Calculated properties

compound, system, theory, remark, theoretical width of the largest electronic gap close to E_F [eV]
HAlO2, "neutral O vacancy (4-fold site) in a sheet, supercell of 32 atoms", WC, doubtful, 2.895